Computed values

β-Si3N4(0001) with 6.0 NH2 and 6.0 NH per nm², etch step (*N)2SiF2 + H2O(g) → (*N)SiF2(OH) + *NH (H2O breaking the Si-N back bond; once the site has reacted with 1 HF; the site also has a dative bond to *NH2), 1.50 nm² cell | RPBE//r2SCAN+rVV10 (remark: not checked against measurements) | reactant adsorption energy before reaction (negative means binding): -0.15 eV | reaction energy relative to the separated reactants: -0.11 eV